Computed values

RPBE//r²SCAN+rVV10 run on Cl-covered monoclinic HfO2(-111), 9.2 Cl atoms/nm², reaction Hf* + 4 Cl* + Htfac(g) → Hf vacancy + HfCl3(tfac)(g) + HCl(g) (tfac = trifluoroacetylacetonate) at a top Hf atom (originally bonded to 4 O and 3 Cl), 1.31 nm² cell (remark: r2SCAN+rVV10 missed its lab check on which materials etch; includes the strain of a crowded layer; may include a rearrangement of the surface) finished: overall reaction energy per atom removed = -2.39 eV
RPBE//r²SCAN+rVV10 run on β-PbF2(111), reaction Pb* + 2 F* + Hhfac(g) → Pb vacancy + PbF(hfac)(g) + HF(g) at a top Pb atom (originally bonded to 7 F), 1.35 nm² cell (remark: r2SCAN+rVV10 missed its lab check on which materials etch; the vacancy's form may be peculiar to r2SCAN+rVV10) finished: overall reaction energy per atom removed = 2.69 eV
r²SCAN+rVV10 run on GaF3(01-12), fivefold site, reaction Ga* + 3 F* + 2 H(Me2amd)(g) → Ga vacancy + GaF(Me2amd)2(g) + 2 HF(g) (Me2amd = N,N'-dimethylacetamidinate) at a top Ga atom (originally bonded to 5 F), 2.01 nm² cell (remark: this method missed its lab check on which materials etch) finished: overall reaction energy per atom removed = 4.28 eV
ωB97M-V//r²SCAN+rVV10 run on SnF4 (bulk) [I4/mmm], etch reaction SnF4(s) + 2 Hhfac(g) → SnF2(hfac)2(g) + 2 HF(g) (remark: only r2SCAN+rVV10 has a lab check's verdict) finished: overall reaction energy per atom removed = 1.17 eV
ωB97M-V//r²SCAN+rVV10 run on AlF3 in the amorphous phase, reaction Al* + 3 F* + 3 C2H6(g) → Al vacancy + Al(C2H5)3(g) + 3 HF(g) at a top Al atom (originally bonded to 5 F), 1.39 nm² cell (remark: r2SCAN+rVV10 missed its lab check on which materials etch; one site of one small amorphous model) finished: overall reaction energy per atom removed = 10.28 eV
rev-vdW-DF2//r²SCAN+rVV10 run on In2O3 (bulk) [Ia-3], etch reaction 1/2 In2O3(s) + 3 HCl(g) + 2 NH3(g) → InCl3(NH3)2(g) + 1.5 H2O(g) (remark: only r2SCAN+rVV10 has a lab check's verdict) finished: overall reaction energy per atom removed = -2.39 eV
rev-vdW-DF2//r²SCAN+rVV10 run on bulk CuCl2 [C2/m], etch reaction CuCl2(s) + C2H6(g) → CuCl(C2H5)(g) + HCl(g) (remark: only r2SCAN+rVV10 has a lab check's verdict) finished: overall reaction energy per atom removed = 2.85 eV
RPBE//r²SCAN+rVV10 run on fluorinated β-Ga2O3(010) with 11.6 F/nm², reaction Ga* + 3 F* + 2 Hhfac(g) → Ga vacancy + GaF(hfac)2(g) + 2 HF(g) at a top Ga atom (originally bonded to 3 F and 2 O), 1.37 nm² cell (remark: r2SCAN+rVV10 missed its lab check on which materials etch; the surface is metastable, as it has a lower form) finished: overall reaction energy per atom removed = 1.83 eV
r²SCAN+rVV10 run on fluorinated α-Al2O3(0001), θ(F) = 15.3 nm⁻², reaction Al* + 3 F* + 3 CH3OH(g) → Al vacancy + Al(OCH3)3(g) + 3 HF(g) at a top Al atom (originally bonded to 3 O and 3 F), 1.37 nm² cell (remark: this method missed its lab check on which materials etch) finished: overall reaction energy per atom removed = 6.41 eV
r²SCAN+rVV10 run on Sc2O3 (bulk) [Ia-3], etch reaction 1/2 Sc2O3(s) + 3 HCOOH(g) → Sc(HCOO)3(g) + 1.5 H2O(g) finished: overall reaction energy per atom removed = 0.77 eV
r²SCAN+rVV10 run on LaF3(0001), reaction La* + 3 F* + 3 SiI4(g) → La vacancy + LaI3(g) + 3 SiFI3(g) at a top La atom (originally bonded to 9 F), 1.33 nm² cell (remark: this method missed its lab check on which materials etch) finished: overall reaction energy per atom removed = 4.81 eV
RPBE//r²SCAN+rVV10 run on bulk MgO [Fm-3m], etch reaction MgO(s) + 2 CF3COOH(g) → Mg(CF3COO)2(g) + H2O(g) (remark: only r2SCAN+rVV10 has a lab check's verdict) finished: overall reaction energy per atom removed = 0.25 eV
HSE06-D3(BJ)//r²SCAN+rVV10 run on LiF (bulk) [Fm-3m], etch reaction LiF(s) + HI(g) → LiI(g) + HF(g) (remark: only r2SCAN+rVV10 has a lab check's verdict) finished: overall reaction energy per atom removed = 2.54 eV
RPBE//r²SCAN+rVV10 run on fluorinated wurtzite ZnO(10-10), with 11.9 F per nm², reaction Zn* + 2 F* + PEt3(g) → Zn vacancy + ZnF2(PEt3)(g) at a top Zn atom (originally bonded to 4 F and 1 O), 1.34 nm² cell (remark: not checked against measurements; the surface is metastable, as it has a lower form) finished: overall reaction energy per atom removed = 0.58 eV
rev-vdW-DF2//r²SCAN+rVV10 run on δ-ZnCl2(100), reaction Zn* + 2 Cl* + 2 CH3OH(g) → Zn vacancy + Zn(OCH3)2(g) + 2 HCl(g) at a top Zn atom (originally bonded to 4 Cl), 1.82 nm² cell (remark: r2SCAN+rVV10 missed its lab check on which materials etch) finished: overall reaction energy per atom removed = 4.15 eV
r²SCAN+rVV10 run on fluorinated rutile SnO2(110) slab with 9.3 surface F per nm², reaction Sn* + 4 F* + H2(g) → Sn vacancy + SnHF3(g) + HF(g) at a top Sn atom (originally bonded to 5 O and 1 F), 1.29 nm² cell (remark: this method missed its lab check on which materials etch; sensitive to the slab's thickness) finished: overall reaction energy per atom removed = 6.09 eV
RPBE//r²SCAN+rVV10 run on bulk Co [P63/mmc], etch reaction Co(s) + HCOOH(g) → Co(HCOO)(g) + 0.5 H2(g) (remark: only r2SCAN+rVV10 has a lab check's verdict) finished: overall reaction energy per atom removed = 3.33 eV
ωB97M-V//r²SCAN+rVV10 run on amorphous HfF4, reaction Hf* + 4 F* + CH4(g) → Hf vacancy + HfF3(CH3)(g) + HF(g) at a top Hf atom (originally bonded to 6 F), 1.39 nm² cell (remark: r2SCAN+rVV10 missed its lab check on which materials etch; one site of one small amorphous model) finished: overall reaction energy per atom removed = 5.26 eV
ωB97M-V//r²SCAN+rVV10 run on NiCl2 (bulk) [R-3m], etch reaction NiCl2(s) + H2O(g) → NiCl(OH)(g) + HCl(g) (remark: only r2SCAN+rVV10 has a lab check's verdict) finished: overall reaction energy per atom removed = 3.44 eV
HSE06-D3(BJ)//r²SCAN+rVV10 run on InF3 surface with (01-12) orientation, reaction In* + 3 F* + 2 Zn(C2H5)2(g) → In vacancy + InF(C2H5)2(g) + 2 ZnF(C2H5)(g) at a top In atom (originally bonded to 6 F), 1.17 nm² cell (remark: r2SCAN+rVV10 missed its lab check on which materials etch) finished: overall reaction energy per atom removed = 3.65 eV
ωB97M-V//r²SCAN+rVV10 run on β-ZrF4 (100) facet, reaction Zr* + 4 F* + Al(CH3)3(g) → Zr vacancy + ZrF3(CH3)(g) + AlF(CH3)2(g) at a top Zr atom (originally bonded to 6 F), 1.54 nm² cell (remark: r2SCAN+rVV10 missed its lab check on which materials etch) finished: overall reaction energy per atom removed = 3.71 eV
ωB97M-V//r²SCAN+rVV10 run on fluorinated m-ZrO2(-111) with 18.0 F/nm², reaction Zr* + 4 F* + 2 HBr(g) → Zr vacancy + ZrF2Br2(g) + 2 HF(g) at a top Zr atom (originally bonded to already come out onto the surface, 6.4 Å from its site, and has 6 F), in a rebuilt form of the surface, 1.33 nm² cell (remark: r2SCAN+rVV10 missed its lab check on which materials etch; the surface has many rebuilt forms, and lower ones may exist; the surface is metastable, as it has a lower form) finished: overall reaction energy per atom removed = 2.96 eV
HSE06-D3(BJ)//r²SCAN+rVV10 run on ScF3 (bulk) [Pm-3m], etch reaction ScF3(s) + 3 Hacac(g) → Sc(acac)3(g) + 3 HF(g) (remark: only r2SCAN+rVV10 has a lab check's verdict) finished: overall reaction energy per atom removed = 2.37 eV
ωB97M-V//r²SCAN+rVV10 run on NiO (bulk) [Fm-3m], etch reaction NiO(s) + 2 Hhfac(g) → Ni(hfac)2(g) + H2O(g) (remark: only r2SCAN+rVV10 has a lab check's verdict; a structure isn't fully relaxed; another spin state is close in energy) finished: overall reaction energy per atom removed = 0.45 eV
RPBE//r²SCAN+rVV10 run on β-ZrF4 (100) facet, reaction Zr* + 4 F* + 4 H2(g) → Zr vacancy + ZrH4(g) + 4 HF(g) at a top Zr atom (originally bonded to 6 F), 1.54 nm² cell (remark: r2SCAN+rVV10 missed its lab check on which materials etch) finished: overall reaction energy per atom removed = 9.77 eV
RPBE//r²SCAN+rVV10 run on MgCl2 (bulk) [R-3m], etch reaction MgCl2(s) + en(g) → MgCl2(en)(g) (en = ethylenediamine) (remark: only r2SCAN+rVV10 has a lab check's verdict) finished: overall reaction energy per atom removed = -0.24 eV
HSE06-D3(BJ)//r²SCAN+rVV10 run on MgF2 (bulk) [P42/mnm], etch reaction MgF2(s) + PMe3(g) → MgF2(PMe3)(g) (remark: only r2SCAN+rVV10 has a lab check's verdict) finished: overall reaction energy per atom removed = 3.11 eV
rev-vdW-DF2//r²SCAN+rVV10 run on CoCl2 surface with (10-14) orientation, reaction Co* + 2 Cl* + Hhfac(g) → Co vacancy + CoCl(hfac)(g) + HCl(g) at a top Co atom (originally bonded to 5 Cl), 1.49 nm² cell (remark: r2SCAN+rVV10 missed its lab check on which materials etch) finished: overall reaction energy per atom removed = 1.82 eV
rev-vdW-DF2//r²SCAN+rVV10 run on bare bixbyite Y2O3(111), reaction Y* + 3 HCOOH(g) → Y vacancy holding 3 H + Y(HCOO)3(g) at a top Y atom (originally bonded to 5 O), 1.94 nm² cell (remark: r2SCAN+rVV10 missed its lab check on which materials etch) finished: overall reaction energy per atom removed = -0.76 eV
rev-vdW-DF2//r²SCAN+rVV10 run on ZnF2(110), reaction Zn* + 2 F* + HNMe2(g) → Zn vacancy + ZnF(NMe2)(g) + HF(g) at a top Zn atom (originally bonded to 5 F), 1.65 nm² cell (remark: r2SCAN+rVV10 missed its lab check on which materials etch) finished: overall reaction energy per atom removed = 3.61 eV
rev-vdW-DF2//r²SCAN+rVV10 run on BaF2 surface with (111) orientation, reaction Ba* + 2 F* + HI(g) → Ba vacancy + BaFI(g) + HF(g) at a top Ba atom (originally bonded to 7 F), 1.48 nm² cell (remark: r2SCAN+rVV10 missed its lab check on which materials etch) finished: overall reaction energy per atom removed = 5.20 eV
rev-vdW-DF2//r²SCAN+rVV10 run on CuCl surface with (110) orientation, reaction Cu* + Cl* + 2 CNCH3(g) → Cu vacancy + CuCl(CNCH3)2(g) at a top Cu atom (originally bonded to 3 Cl), 1.60 nm² cell (remark: not checked against measurements; the whole slab distorted, so it may not be the real surface) finished: overall reaction energy per atom removed = -0.43 eV